| compound | system | theory | remark | energy of the final state relative to the neutral passivated site alone and a hole at the valence-band edge of InP [eV] |
|---|---|---|---|---|
| DB_In (back bonds to 2 P + 1 O) near the Al2O3/InP interface on the In-terminated (001) face of InP | 0.4 Å into the InP from interface 2, the lower cation-terminated (001) face of InP against Al2O3, total charge +1, reaction: In-H → bare In + H in a nearby bond | hybrid DFT (HSE06) | one path at one site in one model; the atom ends bonded to another, not bare; the bonds that change differ from those named; the products have a lower arrangement; not checked against measurements | -0.23 |